Simulation summary

[rev-vdW-DF2] amorphous SiO2 slab bearing 4.1 OH per square nanometer of surface, band of the C-C stretch of CH bonded to two C and Hf (2 modes per cell) at the reacting site after the step O-H* + (O)2Hf(C5H5)(NMe2)* → (O)3Hf(C5H5)* + HNMe2 (earlier: HfCp(NMe2)3 binds at O-H and loses NMe2 as HNMe2, then the grafted group loses NMe2 as HNMe2 to another O-H), cell area 1.5 nm² (remark: such values missed their lab check in r2SCAN+rVV10; one small patch, and a learned potential made the glass; the product may have lower forms): mean harmonic wavenumber weighted by IR intensity = 1358 cm^-1
[r2SCAN+rVV10] bare Ru(0001), band of the skeletal bend at O bonded to Al, C and Ru (mixed with the rock of CH3 bonded to C; the higher in wavenumber of 2 such; one mode per cell) at the reacting site after the step AlMe2(OiPr) → AlMe(OiPr)* + Me*, 1.0 nm² cell (remark: such values missed their lab check in r2SCAN+rVV10; the product may have lower forms): harmonic frequency = 540 cm^-1
[r2SCAN+rVV10] Mo(110) with no preadsorbed species, band of the Al-C stretch of CH3 bonded to Al (mixed with the rock of CH3 bonded to Al; one mode per cell) at the reacting site after the step AlMe2(OiPr) → AlMe(OiPr)* + Me*, cell area 1.1 nm² (remark: such values missed their lab check in r2SCAN+rVV10; the product may have lower forms): harmonic frequency = 642 cm^-1
[r2SCAN+rVV10] hydroxylated (-111) surface of monoclinic HfO2 with 2.3 terminal OH/nm² and 2.3 bridging OH/nm², band of the antisymmetric C-H stretch of CH3 bonded to C (2 modes per cell) at the reacting site after the step O-H* + Ru(EtCp)(dmpd) → O-Ru(EtCp)* + Hdmpd (dmpd = 2,4-dimethylpentadienyl), cell area 1.3 nm² (remark: such values missed their lab check in r2SCAN+rVV10; the product may have lower forms): mean harmonic wavenumber weighted by IR intensity = 3086 cm^-1, anharmonic wavenumber estimated from a Morse potential = 2961 cm^-1, harmonic frequency of the deuterated isotopologue (D replacing H) = 2284 cm^-1
[PBEsol] β-Si3N4(0001) with 6.0 NH2/nm² and 6.0 NH/nm², band of the bend of NH bonded to two Si (the 3rd highest in wavenumber of 4 such; one mode per cell) at the reacting site after the step N-H* + SiCl4 → N-SiCl3* + HCl, cell area 1.5 nm² (remark: such values missed their lab check in r2SCAN+rVV10; the product may have lower forms): harmonic frequency = 1136 cm^-1
[r2SCAN+rVV10] amorphous InGaZnO4 slab bearing 6.9 OH per square nanometer of surface, band of the bend of OH bonded to Ga and In (mixed with the bend of OH bonded to two Zn; the 3rd highest in wavenumber of 4 such; one mode per cell) at the reacting site before the step O-H* + MoO2Cl2 → O-MoO2Cl* + HCl, cell area 1.2 nm² (remark: such values missed their lab check in r2SCAN+rVV10; one small patch, and a learned potential made the glass): harmonic frequency = 800 cm^-1, harmonic frequency of the deuterated isotopologue (D replacing H) = 589 cm^-1
[r2SCAN+rVV10] (2×1)-reconstructed Si(100) surface with each dimer atom capped by a single H, band of the Si-H stretch of SiH bonded to three Si (6 modes per cell) at the reacting site before the step Si-H* + Ru(EtCp)(dmpd) → Si-Ru(EtCp)* + Hdmpd (dmpd = 2,4-dimethylpentadienyl), cell area 1.2 nm²: mean harmonic wavenumber weighted by IR intensity = 2158 cm^-1, anharmonic wavenumber estimated from a Morse potential = 2077 cm^-1, harmonic frequency of the deuterated isotopologue (D replacing H) = 1552 cm^-1
[PBEsol] diamond-cubic Ge (Fd-3m), Sn on Ge's site next to interstitial Li, at the measured lattice, charge +1, C2v symmetry, local vibrational mode: the 3rd highest of 3: harmonic vibrational frequency (64-site supercell, single k-point) = 338 cm^-1
[r2SCAN] hexagonal GaN, N_i-Mn_Ga, charge -1, Cs symmetry, local vibrational mode: the 2nd highest of 3 (remark: may lie within the host's longitudinal optical band): harmonic vibrational frequency = 786 cm^-1, harmonic wavenumber after ¹⁴N → ¹⁵N isotopic substitution at the defect N atom = 776 cm^-1, vibrational frequency in the harmonic approximation with an N at 1.43 Å from the defect's N labeled as ¹⁵N rather than ¹⁴N = 776 cm^-1
[PBEsol at r2SCAN's lattice] α-Al2O3 (R-3c), C on Al's site next to a vacancy of Al, charge +2, C1 but nearly C3 symmetry, local vibrational mode: the 3rd highest of 3, mostly of atoms other than the defect's C (remark: its lab check passed, but had no case like this; the ground state's spin is unsure): harmonic vibrational frequency = 1082 cm^-1
[rev-vdW-DF2] hydroxylated monoclinic ZrO2(001) (bridging OH density 7.5 nm⁻²), band of the O-H stretch of OH bonded to two Zr (4 modes per cell), cell area 1.1 nm² (remark: such values missed their lab check in r2SCAN+rVV10): mean harmonic wavenumber weighted by IR intensity = 3691 cm^-1
[PBEsol] bare W(110), band of the C-C stretch of CH2 bonded to C and Ru (mixed with the C-C stretch of CH3 bonded to C; one mode per cell) at the reacting site after the step Ru(dmbd)(CO)3 → Ru(dmbd)(CO)2* + CO* (dmbd = 2,3-dimethylbutadiene), 1.1 nm² cell (remark: such values missed their lab check in r2SCAN+rVV10; the product may have lower forms): harmonic frequency = 1280 cm^-1
[RPBE at r2SCAN's lattice] cubic BAs (F-43m), As on B's site next to interstitial H, charge -1, C3v symmetry, local vibrational mode: the 2nd highest of 2, a bend or wag of H across its bond to As, 2-fold degenerate: harmonic vibrational frequency (64-site supercell, single k-point) = 935 cm^-1
[HSE06-D3(BJ)] AlN(10-10), with one OH on each top Al and one H on each top N, band of the bend of NH bonded to three Al (the lower in wavenumber of 2 such; one mode per cell) at the reacting site after the step O-H* + HfCl4 → O-HfCl3* + HCl, 0.9 nm² cell (remark: the product may have lower forms): harmonic frequency = 967 cm^-1
[HSE06 at r2SCAN's lattice] cubic GaAs, H_i-Zn_Ga, charge 0, C3v symmetry, local vibrational mode: the highest of 2, mainly a stretch of As-H (remark: rough, as the stretch pulls hard on its neighbours): harmonic vibrational frequency (64-site supercell, single k-point) = 2264 cm^-1
[r2SCAN] cubic Y2O3 (#206), N_O-Al_Y, charge +4, C1 symmetry, local vibrational mode: the highest of 6 (remark: its lab check passed, but had no case like this): harmonic vibrational frequency = 1189 cm^-1, harmonic wavenumber after ¹⁴N → ¹⁵N isotopic substitution at the defect N atom = 1165 cm^-1, harmonic vibrational frequency with ¹⁸O substituted for ¹⁶O at an O site 1.33 Å from the defect N atom = 1171 cm^-1
[HSE06 at r2SCAN's lattice] cubic AlAs, V_As-Be_Al, charge +2, C3v symmetry, local vibrational mode: the 2nd highest of 2 found about its light atoms, in a phonon gap (remark: its lab check passed, but had no case like this): harmonic vibrational frequency (64-site supercell, single k-point) = 310 cm^-1
[r2SCAN] hexagonal La2O3, H_i-Si_La, charge +2, C1 but nearly Cs symmetry, local vibrational mode: the 4th highest of 7, a bend or wag of H across its bond to O (remark: may depend on the cell's size and k-points): harmonic vibrational frequency = 834 cm^-1, ω_harm (defect H → D) = 606 cm^-1, harmonic frequency with the defect's ²⁸Si replaced by ³⁰Si = 833 cm^-1
[HSE06] 2H-WSe2, V_Se-O_Se, 2H polytype, at the measured lattice, charge -1, Cs but nearly C3v symmetry, local vibrational mode: the 3rd highest of 3: harmonic vibrational frequency = 485 cm^-1
[RPBE at r2SCAN's lattice] HfZrO4 (Pc), C on O's site next to Mg on Hf's site, polar orthorhombic phase, Hf and Zr in alternate (001) planes, charge -1, at a 3-fold site of O, C1 symmetry, local vibrational mode: the only one, mainly a stretch of O-C (remark: its lab check passed, but had no case like this): harmonic vibrational frequency = 993 cm^-1